First-principles data

| Compound | Space group | System | Theory | Remark | Result |
|---|---|---|---|---|---|
| adsorbate-free Ir(111) surface | - | ordered monolayer of the phosphonic acid C6H6F9O3P (R-PO(OH)2 → RPO3H* + ½ H2, R = 1H,1H,2H,2H-perfluorohexyl), grafting density 2.62 molecules/nm², 1 per simulation cell | rev-vdW-DF2 | this kind of calculation missed its lab check; such changes were mostly too negative | work function change upon coating 0.06 eV |
| H3PO4-induced splitting of Si(OSiH3)3-OSiH3 (SiO2 model cluster) at its Si–O bond under aqueous conditions | - | microsolvated by 3 extra waters, 1 mol/L etchant, associative route | ωB97M-V/SMD//B3LYP-D4 | this method missed its lab check | relative Gibbs energy of TS1 (Si-O formation, 25 °C, separated reactants taken as zero) 62.7 kJ mol⁻¹; Gibbs energy change from the separated reactants to the first intermediate (adduct) at 25 °C 55.7 kJ mol⁻¹ |
| InAl3As4 | P-43m | tantalum replacing indium, ordered phase of the alloy | r2SCAN | - | net atomic charge of Ta from Bader analysis, defect charge state +2 1.61 e; net atomic charge of Ta from Bader analysis, defect charge state +1 1.47 e; net atomic charge of Ta from Bader analysis, defect charge state 0 1.28 e |
| RhCl(CO)2 + SiHCl3 → RhH(SiCl3)Cl(CO)2 (gas phase, oxidative addition) | - | - | ωB97X-D3(BJ) | - | Hirshfeld charge of Rh in the first reactant 0.27 e; reacting Si-H bond distance in reactant 2 1.47 Å; Si–H Mayer bond order in the second reactant (reacting bond) 0.94; Si Hirshfeld charge (reactant 2) 0.35 e |
| C2H5 adsorbed on Rh(111) precovered with 9.9 F per nm² | - | 1.01 nm² cell | rev-vdW-DF2 | - | nearest-neighbour C_ads–Rh_surf distance 2.12 Å; nearest-neighbour H_ads–Rh_surf distance 1.84 Å; maximum C–H bond distance in the adsorbate 1.17 Å; intra-adsorbate C–C bond length 1.50 Å |
| Ar at the Σ9 (114)[1-10] symmetric tilt grain boundary in bcc Mo | - | one solute atom per 0.84 nm² | RPBE | only its sign in r2SCAN was checked against measurements | Rice-Wang ΔW_sep per solute, no solute migration to a better surface site after cleavage (< 0 embrittling) -5.14 eV |
| gas-phase dissociative electron attachment e⁻ + YPhCl2 → YCl2⁻ + Ph | - | - | r2SCAN-D4//ωB97X-D3(BJ) | not checked against measurements | thermodynamic energy threshold E_thr at 0 K 2.07 eV |
| non-crystalline In–Ga–Zn oxide with [In]:[Ga]:[Zn] = 2:3:1 | - | In atom (bonded to 6 O at 2.09 to 2.33 Å), quenched sample no. 8, free of defects | LAK on r2SCAN geometries | such values missed their lab check, which had only other elements; a learned potential made the glass | ¹¹⁵In nuclear quadrupole coupling constant (C_Q) 125 MHz |